PBEsol on HSE06 geometries gives aluminum-site vanadium in wurtzite AlN (charge -1, spin 3/2, about C1 symmetry, nucleus: N with 3 Al at 1.83 to 1.85 Å and 1 V at 2.07 Å, 2.07 Å from the atom with the most spin) an isotropic part of the nitrogen-14 hyperfine tensor of -2.05 MHz, a nitrogen-14 anisotropic hyperfine parameter (A∥ − a)/2 of -0.64 MHz, a C$_{Q}$(¹⁴N) of 0.23 MHz and a spin-up minus spin-down electron count in the atom's Voronoi cell of 0.070 electrons.